Calculated properties

Q: What does LAK on r²SCAN geometries give for GaSb (F-43m) at 6.25% C occupancy of the Ga site (1.1×10²¹ C atoms per cm³) (without spin-orbit coupling, r2SCAN+rVV10 cell size and shape kept as before doping, periodically spaced neutral dopants) (remark: not checked against measurements; its carriers are neither clearly free nor bound)?
A: The theoretical mean energy of the minority-spin in-gap impurity band above the valence band maximum is 0.63 eV, the theoretical E_bottom(in-gap impurity band, minority spin) − E_VBM is 0.00 eV, the theoretical highest energy of the dopant-induced gap band in the minority spin channel with respect to the VBM is 0.81 eV, the occupation of the minority-spin impurity band in the band gap is 39 %, the in-gap IB weight on C (minority spin, ↓) is 13 % and the contribution of the atoms neighboring C to the minority-spin in-gap impurity band is 40 %.